crystal & symmetry & method & remark & result \\
\hline
P8TeSe11 & P1 & DFT-r2SCAN & doubtful: it includes the strain energy of another functional's geometry & formation energy 0.0 eV per atom \\
tetragonal CuSn5Sb4 & I4/mmm, tetragonal & DFT-PBEsol & - & density of states within about 0.2 eV of the Fermi level 0.558 states/eV per atom \\